Te in C2 | rVV10 | K_0 28 GPa; vs experiment: Te (P3121): bulk modulus = 24 GPa
ordered CuIn0.5Al0.5O2 in R-3m, neutral copper-on-aluminum antisite, 32-atom supercell, elemental reference states | MACE-MPA-0 (machine-learned potential) | ΔE_f 5.72 eV
LiSbTe2 in R-3m, neutral Sb-on-Te antisite, under -1% of biaxial strain in the (0001) plane (on the ordered crystal's own axes), 28-atom cell, from the pure elements | PET-MAD-S 1.6 (machine-learned potential) | ΔE_f 0.74 eV
GeSi2C2Sn in P3m1, B substituting for C (site 4 of 4), 1 in 12 | DFT-r2SCAN | ΔE_sub -0.21 eV
ordered Mg0.5Zn0.5O(11-20) in P3m1, film thickness 6.5 Å | DFT-r2SCAN | valence band maximum below the vacuum level 5.86 eV
Al2GaAs3(11-20) in P3m1, film thickness 8.0 Å | PET-OMat-S (machine-learned potential) | specific surface energy 0.66 J/m²
BaPbHfZrO6 in Pmmm | DFT-PBEsol | unit-cell parameter a 4.150 angstrom | unit-cell edge length b 5.866 angstrom | lattice constant c 5.867 angstrom | density ρ 8.256 g/cc | ⟨d_NN⟩ 2.241 angstrom | mean interatomic distance between zirconium and its 6 nearest neighbouring atoms 2.082 angstrom
ordered Ga1.5Al0.5NAs in Cmm2 | DFT-r2SCAN (remark: doubtful: it includes the strain energy of another functional's geometry) | formation energy from the elements -0.35 eV atom⁻¹
zinc-blende HgTe(110), film thickness 4.7 Å | SCAN | E_vac − E_CBM 3.91 eV; vs experiment: HgTe (F-43m): electron affinity = 5.5 eV
ordered PtS0.5Te0.5, two-dimensional (2D) nanosheet | DFT (LDA) (remark: doubtful) | work function Φ 4.94 eV
ordered Cd0.5Mg0.5Te(11-20) in P3m1, film thickness 4.6 Å | DFT-PBEsol | E_vac − E_CBM 3.20 eV
Al2PAs in R3m | r2SCAN+rVV10 | computed band gap 1.68 eV
zinc-blende AlP(110), film thickness 9.7 Å | PW91 | valence band maximum below the vacuum level 5.79 eV
KO3Br(11-20) in R3m, film thickness 12.1 Å | DFT-PBEsol (remark: doubtful: it includes the strain energy of another functional's geometry) | specific surface energy 0.21 J/m²
Sc2CO(11-20) in P-6m2, film thickness 7.5 Å | DFT-PBE (remark: doubtful: it includes the strain energy of another functional's geometry) | specific surface energy 1.20 J/m²
layered LiTiO2 in R-3m, (11-20) surface, 4.3 Å film | DFT-PBEsol | work function Φ 2.93 eV
ordered Ga0.75Al0.25P0.25As0.75(010) in Cm, film thickness 4.0 Å | DFT-r2SCAN | specific surface energy 0.63 J/m²
SnZrTe in P4/nmm | MACE-MPA-0 (machine-learned potential) | V/N 24.4 Å^3/atom
CdBa3F8 in Pm, neutral barium vacancy (site 1 of 3), 24-atom supercell, elemental reference states | DFT-PBEsol | ΔE_f 12.58 eV
monoclinic HfO2 in P21/c, (010) surface, 10.3 Å film | DFT-PBEsol | valence band maximum below the vacuum level 3.63 eV
goethite (HFeO2) in Pnma, neutral hydrogen vacancy, 32-atom simulation cell | DFT-PBE | mean outward displacement of first-shell atoms from the defect site 0.143 angstrom | maximum atomic displacement in the host lattice 0.241 angstrom
10H-PbI2, two-dimensional (2D) nanosheet, 1-layer | DFT-PBEsol | valence band maximum below the vacuum level 6.40 eV
TaNbO5 in Pmm2, neutral Nb-on-Ta antisite, 28-atom cell, from the pure elements | DFT-PBEsol | ΔE_f 0.70 eV
D022 NbPd3 in I4/mmm, (100) surface, 7.9 Å film | DFT-PBE | ⟨d_NN⟩ 2.675 angstrom | film thickness measured between the outermost atomic centers 5.939 angstrom | smallest interatomic separation 2.652 angstrom
WMoS4, neutral S-on-Mo antisite in a sheet, 36-atom cell, from the pure elements | DFT-PBE | ΔE_f 6.18 eV
SnCd6Sb in P4/mmm | DFT-PBEsol (remark: doubtful) | N(E) within ~0.4 eV of E_F 0.314 states/eV per atom
rock-salt PbSe in Fm-3m, neutral Se-on-Pb antisite, 32-atom cell | DFT-PBE (remark: doubtful) | total spin magnetic moment of the cell 0.189 μB | maximum local spin moment 0.061 μB
Bi2Sb4Te9, neutral Sb vacancy (site 1 of 4) in a sheet, 30-atom cell | DFT-PBEsol (remark: doubtful: the moment doesn't fit the electron count, so bands are partly filled on this k-mesh) | total spin magnetic moment of the cell 0.603 μB | maximum local spin moment 0.096 μB
CuPt-ordered Ga0.5Al0.5As(11-20), film thickness 8.0 Å | DFT-r2SCAN | specific surface energy 0.78 J/m²
ordered In0.6Al0.4As in Imm2 | DFT-PBEsol | effective mass of electrons 0.04 mₑ
BN in P-6m2, two-dimensional (2D) nanosheet, 4 layers thick | DFT (LDA) (remark: doubtful) | E_vac − E_CBM 1.93 eV; vs experiment: BN (cubic, F-43m): electron affinity = -0.3 eV
ordered Ta0.5Nb0.5N in P-6m2 | vdW-DF-cx | N(E) within ~0.2 eV of E_F 0.075 states/eV per atom